DFT results

Task: estimate the r²SCAN+rVV10 result for MnCuZnP$_2$ [C2/m].
Answer: ΔH$_f$ -0.27 eV/atom

Q: What does r²SCAN give for KSc$_3$In$_3$(NO$_2$)F$_{20}$ [P$\bar{1}$]?
A: The ΔH$_f$ is -3.09 eV/atom.

Q: What does r²SCAN+rVV10 give for NiFeAl2S5 [P2/m]?
A: The ΔH$_f$ is -0.91 eV/atom.

Task: estimate the r²SCAN result for MgNb [P$\bar{1}$].
Answer: ΔH$_f$ 0.03 eV/atom

Q: What does r²SCAN+rVV10 give for SiTeO$_5$ [C2/c]?
A: The ΔH$_f$ is -1.85 eV/atom.

Task: estimate the r²SCAN result for Na$_4$NbB$_3$N$_6$ [Im$\bar{3}$m].
Answer: ΔH$_f$ -0.84 eV/atom

Task: estimate the r²SCAN result for LiMn$_2$Ge [Fm$\bar{3}$m].
Answer: ΔH$_f$ -0.17 eV/atom

Q: What does r²SCAN give for Cu$_3$GeO$_5$ [P2/c]?
A: The ΔH$_f$ is -1.04 eV/atom.

Task: estimate the r²SCAN+rVV10 result for Au$_5$SbS$_4$ [P1].
Answer: ΔH$_f$ -0.09 eV/atom

Task: estimate the r²SCAN+rVV10 result for In$_2$SbTe$_5$ [P$\bar{3}$m1].
Answer: ΔH$_f$ -0.28 eV/atom

Q: What does r²SCAN+rVV10 give for Cu$_2$Mo$_2$Te$_5$ [P312]?
A: The ΔH$_f$ is -0.20 eV/atom.

Q: What does r²SCAN give for Fe$_4$RhPd [P3m1]?
A: The ΔH$_f$ is -0.08 eV/atom.